Simulation summary

Q: What does r2SCAN+rVV10 give for an O atom (bonded to 3 Ti of the surface) of reacted OH (split into O (on Ti) and H2O (with OH from the slab, with no bond to the surface)) on TiN(111) with a complete O monolayer at the would-be N positions and 1/3 ML of H bound to O (surface coverage 1.08 nm⁻²) (remark: an idealized termination; other products may be lower)?
A: The shortest O(adsorbate)–Ti(surface) bond length is 1.96 angstrom, the max. O-Ti bond length (adsorbate-substrate) is 1.97 angstrom and the vertical offset Δz from the highest non-H atom of the pre-adsorption surface is -0.1 angstrom.

Task: estimate the r2SCAN+rVV10 result for a surface O atom (bonded to 3 Ti; 0.9 Å below the surface's top heavy atom; one of 9 alike) of bare anatase-phase TiO2 (001) substrate (remark: the real surface's full reconstruction is left out).
Answer: smallest bonded O–Ti distance 1.94 angstrom and longest O-Ti bond distance 1.96 angstrom